Simulation summary

| Compound | Symmetry | Functional | Remark | Heat of formation [eV per atom] |
|---|---|---|---|---|
| trigonal MnNiSb₂ | P-3m1, trigonal | hybrid DFT (HSE06) | not the ground state | -0.27 |